Calculated properties

We ran DFT-PBEsol on a single Ru adatom on a 1-ML pseudomorphic Ni overlayer on Cu(111) (remark: the same calculation in r2SCAN+rVV10 missed its lab check on metal adatoms; the added element's arrangement is assumed) and found that its E_b of the adatom relative to the free atom (negative = bound) is -5.537 eV.